Computed values

According to r²SCAN+U, RbNa2UCl6 (space group R3) has a VB1–VB2 splitting in the spin channel of the VBM of 0.00 eV.

At the r²SCAN+U level, Li4CoTiO6 (space group C2) shows a VB1–VB2 splitting in the spin channel of the VBM of 0.14 eV.

At the r²SCAN+rVV10 level, NaHg2OsO4 (space group I-4m2) shows a VB1–VB2 splitting in the spin channel of the VBM of 0.96 eV.

At the r²SCAN+rVV10 level, CmHI2 (space group R3m) shows a VB1–VB2 splitting in the spin channel of the VBM of 0.38 eV.